First-principles data

DFT-PBEsol run on cubic Si5C3 (P-43m, No. 215) finished: density = 2.935 g/cm3, mean distance to the closest neighbouring atom = 1.986 angstrom, unit-cell parameter a = 4.639 angstrom, average bond length from C to its 4 closest atoms = 1.958 angstrom